Simulation summary

ordered Hf<sub>0.8</sub>Zr<sub>0.2</sub>S<sub>1.6</sub>Te<sub>0.4</sub> (P3m1) was studied in optB88-vdW, where its density of states within about 0.4 eV of the Fermi energy equals 0.240 states/eV per atom. Within DFT-HSE06, the neutral point defect Al<sub>Sn</sub> in Sr<sub>3</sub>Al<sub>2</sub>SnGe (Imm2) (35 atoms per supercell) is found to have a density of states within about 0.4 eV of the Fermi energy of 0.239 states/eV per atom. Within DFT (LDA), rock-salt niobium monocarbide is found to have a density of states within about 0.4 eV of the Fermi energy of 0.357 states/eV per atom. Ti5In3 (Cmmm) was studied in DFT-r2SCAN, where its density of states within about 0.4 eV of the Fermi energy equals 1.128 states/eV per atom. HfMoN (P4/nmm) was studied in AM05, where its density of states within about 0.4 eV of the Fermi energy equals 0.424 states/eV per atom. The point defect Co<sub>Ni</sub> (site 1 of 2) in BaNi<sub>4</sub>O<sub>8</sub> (R-3m) (doped with 25% cobalt) was studied in MS-PBEl, where its density of states within about 0.4 eV of the Fermi energy equals 0.415 states/eV per atom, its spin polarization around the Fermi energy equals 82.64 %, its net spin magnetic moment per cell equals 1 μB and its maximum atom-resolved spin moment equals 0.339 μB. Within DFT (LDA), Lu<sub>2</sub>NiGa (P4/mmm) is found to have a density of states within about 0.4 eV of the Fermi energy of 0.557 states/eV per atom. Ba4PtPd2 (I-42d) was studied in BEEF-vdW, where its density of states within about 0.4 eV of the Fermi energy equals 0.551 states/eV per atom. Within DFT-HSE06, the point defect Se<sub>P</sub> in Zr<sub>5</sub>Pb<sub>3</sub>P (P6<sub>3</sub>/mcm) (1-in-4 replacement) is found to have a density of states within about 0.4 eV of the Fermi energy of 0.400 states/eV per atom. Within DFT-r2SCAN, the neutral point defect Ti<sub>Zr</sub> in ZrTi<sub>3</sub>N (Pm-3m) (35 atoms per supercell) is found to have a density of states within about 0.4 eV of the Fermi energy of 0.933 states/eV per atom. Within DFT-r2SCAN, W<sub>8</sub>Mo (I4/mmm) is found to have a density of states within about 0.4 eV of the Fermi energy of 0.473 states/eV per atom. Mn substituting for Fe in BaFeAl3 (Pm-3m) (1 in 7) was studied in DFT-HSE06, where its density of states within about 0.4 eV of the Fermi energy equals 0.276 states/eV per atom. Within DFT-PBEsol, the neutral point defect Va<sub>Y</sub> in La<sub>3</sub>Y<sub>2</sub>ScTe<sub>6</sub> (C2/m) (36 atoms per supercell) is found to have a density of states within about 0.4 eV of the Fermi energy of 0.622 states/eV per atom. The point defect Ga<sub>Ni</sub> (next to 4 B, 6 Co, 1 Fe and 4 Ni) in FeCo<sub>4</sub>Ni<sub>3</sub>B<sub>4</sub> (Amm2) (1-in-9 replacement) was studied in DFT-PBEsol (remark: doubtful), where its density of states within about 0.4 eV of the Fermi energy equals 0.883 states/eV per atom, its spin polarization around the Fermi energy equals -13.89 %, its net spin magnetic moment per cell equals 9.334 μB and its maximum atom-resolved spin moment equals 1.855 μB. Within DFT-PBEsol, the point defect Ga<sub>Si</sub> in BaZnSi (P6<sub>3</sub>/mmc) (doped with 25% gallium) is found to have a density of states within about 0.4 eV of the Fermi energy of 0.543 states/eV per atom. Within DFT-PBEsol, the neutral point defect Va<sub>Ti</sub> in Ti<sub>3</sub>In (Pm-3n) (32 atoms per supercell) is found to have a density of states within about 0.4 eV of the Fermi energy of 1.371 states/eV per atom. Within r2SCAN-L, Cr<sub>6</sub>GaGe (Pm-3) is found to have a density of states within about 0.4 eV of the Fermi energy of 0.743 states/eV per atom. Within DFT-HSE06, LaNiIn (P31m) is found to have a density of states within about 0.4 eV of the Fermi energy of 0.567 states/eV per atom. Within DFT-PBEsol, Ba3CaAu (R-3m) is found to have a density of states within about 0.4 eV of the Fermi energy of 1.225 states/eV per atom. The point defect Pd<sub>Ni</sub> in YNi<sub>4</sub>Zn<sub>8</sub> (C2/m) (1-in-8 replacement) was studied in r2SCAN+rVV10, where its density of states within about 0.4 eV of the Fermi energy equals 0.478 states/eV per atom. The point defect Ta<sub>Zr</sub> in Zr<sub>2</sub>NiZn<sub>3</sub> (P6<sub>3</sub>/mmc) (1-in-12 replacement) was studied in SOGGA, where its density of states within about 0.4 eV of the Fermi energy equals 0.892 states/eV per atom. AlB<sub>3</sub>PAs<sub>3</sub> (Pm) was studied in DFT-r2SCAN, where its density of states within about 0.4 eV of the Fermi energy equals 0.028 states/eV per atom. Within r2SCAN+D3(BJ)-ATM+SOC, La<sub>2</sub>Ag<sub>4</sub>ZnAl<sub>3</sub> (C222) is found to have a density of states within about 0.4 eV of the Fermi energy of 0.626 states/eV per atom. The neutral point defect Va<sub>Sr</sub> in SrCa<sub>2</sub>Ga<sub>2</sub> (P4/mbm) (30 atoms per supercell) was studied in DFT-r2SCAN (remark: doubtful), where its density of states within about 0.4 eV of the Fermi energy equals 0.689 states/eV per atom. Within DFT-r2SCAN, La4Te2SeS (P2/m) (remark: doubtful: the average over energy may be far from the value at the Fermi level itself, and can even change the other way) is found to have a density of states within about 0.4 eV of the Fermi energy of 0.509 states/eV per atom. Within DFT-r2SCAN, Sb substituting for Se (site 3 of 4) in Ta3RuSe8 (Cm) (1 in 16) (remark: doubtful: the cells may differ in a second way, such as a distortion that only some of them made, so their differences needn't come from the stated change) is found to have a density of states within about 0.4 eV of the Fermi energy of 0.397 states/eV per atom. Y<sub>3</sub>Mn<sub>3</sub>S<sub>8</sub> (R-3m) was studied in DFT (LDA) (remark: not the ground state), where its density of states within about 0.4 eV of the Fermi energy equals 0.290 states/eV per atom, its spin polarization around the Fermi energy equals 17.70 % and its maximum atom-resolved spin moment equals 4.072 μB. The neutral point defect Ti<sub>Al</sub> in TiWMoAl (F-43m) (32 atoms per supercell) was studied in DFT-HSE06, where its density of states within about 0.4 eV of the Fermi energy equals 0.578 states/eV per atom. The point defect Na<sub>Ca</sub> (next to 12 Al and 4 Ca) in Ca<sub>3</sub>YAl<sub>8</sub> (P3m1) (1-in-9 replacement) was studied in r2SCAN+D3(BJ), where its density of states within about 0.4 eV of the Fermi energy equals 0.466 states/eV per atom. Within MS-PBEl, Hf5Zr3C8 (P3m1) is found to have a density of states within about 0.4 eV of the Fermi energy of 0.171 states/eV per atom. Within MS-B86bl, Cr substituting for Mo (site 1 of 3) in Ta2Mo3C2N3 (P3m1) (1 in 12) is found to have a density of states within about 0.4 eV of the Fermi energy of 0.241 states/eV per atom. The neutral point defect Ti<sub>Cu</sub> (next to 4 Co, 4 Cu and 6 Ti) in Ti<sub>4</sub>CoCu<sub>3</sub> (I4mm) (32 atoms per supercell) was studied in rev-vdW-DF2, where its density of states within about 0.4 eV of the Fermi energy equals 0.965 states/eV per atom.